DFT results

Formula; Case; Functional; Remark; Result
amorphous InGaZnO4 of low density (4.75 g/cm³); "O vacancy holding one H (charge -1; with two electrons trapped on metals)"; r2SCAN meta-GGA; "not checked against measurements; a learned potential made the glass; with the core hole its sign may differ; most sites may ionize in a larger cell; some sites aren't minima in HSE06; some sites include a lasting rearrangement of the glass; most sites are probably less stable than at charge +1"; 1σ spread over 26 sites of the initial-state O 1s core-level shift, site-averaged over O atoms within 4 Å of the defect, relative to those atoms without the defect 0.13 eV
amorphous In-Ga-Zn oxide (In:Ga:Zn = 5:1:6); O vacancy holding one H (charge +1); r2SCAN meta-GGA; "not checked against measurements; a learned potential made the glass; with the core hole its sign may differ; some sites include a lasting rearrangement of the glass"; 1σ spread over 21 sites of the initial-state O 1s core-level shift, site-averaged over O atoms within 4 Å of the defect, relative to those atoms without the defect 0.07 eV